According to NEVPT2, brannerite-type zinc metavanadate (C2/m) has an energy of Ni²⁺'s ³T2 band of 0.97 eV, an energy of Ni²⁺'s ³T1(F) band of 1.68 eV and an energy of Ni²⁺'s ³T1(P) band of 3.31 eV.
According to NEVPT2, ilmenite-type zinc metatitanate has an energy of Ni²⁺'s ³T2 band of 0.98 eV, an energy of Ni²⁺'s ³T1(F) band of 1.66 eV and an energy of Ni²⁺'s ³T1(P) band of 3.27 eV.
According to NEVPT2, MgAs₂O₆ (P3̄1m) has an energy of Ni²⁺'s ³T2 band of 0.73 eV, an energy of Ni²⁺'s ³T1(F) band of 1.25 eV and an energy of Ni²⁺'s ³T1(P) band of 2.98 eV.